First-principles data

1. CsNaH₄N₂ [Pm]: rMS-RPBEl (remark: doubtful) hole conductivity effective mass (directional harmonic mean) 1.365 m_e
2. Al₂GaAs₃ [R3]: PBEsol hole conductivity effective mass (directional harmonic mean) 0.210 m_e, GH 39.41 GPa, aggregate Young's modulus Y (VRH) 99.82 GPa, elastic stiffness constant C11 129.1 GPa, elastic stiffness constant C12 48.55 GPa
3. Li₂GaAlSe₂S₂ [C2]: r2SCAN (remark: doubtful) hole conductivity effective mass (directional harmonic mean) 1.246 m_e
4. FrCsTiCl₆ [F4̄3m]: PBEsol (remark: doubtful) hole conductivity effective mass (directional harmonic mean) 2.221 m_e
5. Y₂Ag₂Te₃Se [Cm]: r2SCAN hole conductivity effective mass (directional harmonic mean) 0.396 m_e, maximum zone-centre vibrational frequency of the computational cell 174.4 1/cm, mixing energy relative to YAgSe₂ and YAgTe₂ in the P4̄21m structure 6.241 meV atom⁻¹
6. ZrAuAl [F4̄3m]: PBEsol hole conductivity effective mass (directional harmonic mean) 0.244 m_e, GH 57.69 GPa, aggregate Young's modulus Y (VRH) 150.6 GPa, elastic stiffness constant C11 191.7 GPa, elastic stiffness constant C12 97.15 GPa
7. CaTi₂S₅ [C2]: r2SCAN+rVV10 (remark: doubtful: the gap is so narrow that the bands may be inverted) hole conductivity effective mass (directional harmonic mean) 1.824 m_e
8. Zn₆S₃Se₂Te [R3m]: PBEsol (remark: doubtful: the gap is so narrow that the bands may be inverted) hole conductivity effective mass (directional harmonic mean) 0.267 m_e
9. MgCuGaSe₃ [Cm]: rMS-RPBEl hole conductivity effective mass (directional harmonic mean) 0.763 m_e
10. CuSc4AlTe8 [P-42m]: PBEsol hole conductivity effective mass (directional harmonic mean) 0.871 m_e
11. Sb2S2Te [R3m]: TM hole conductivity effective mass (directional harmonic mean) 0.252 m_e
12. HgAs₂S₄ [C2/m]: WC hole conductivity effective mass (directional harmonic mean) 0.889 m_e
13. PbAl₂S₄ [I422]: SG4 hole conductivity effective mass (directional harmonic mean) 1.024 m_e, GH 25.33 GPa, aggregate Young's modulus Y (VRH) 63.79 GPa, elastic stiffness constant C11 65.03 GPa, elastic stiffness constant C12 28.64 GPa
14. Rb₂CaSnO₄ [P2/m]: PBEsol hole conductivity effective mass (directional harmonic mean) 1.286 m_e, GH 46.36 GPa, aggregate Young's modulus Y (VRH) 117.1 GPa, maximum zone-centre vibrational frequency of the computational cell 502.6 1/cm, Poisson's ratio (Hill) 0.263, longitudinal sound speed in the polycrystalline material 5.275 km/s
15. CaAgTeI [R3̄m]: r2SCAN+D3(BJ) hole conductivity effective mass (directional harmonic mean) 0.567 m_e
16. LiSrAs [P6̄m2]: r2SCAN hole conductivity effective mass (directional harmonic mean) 0.534 m_e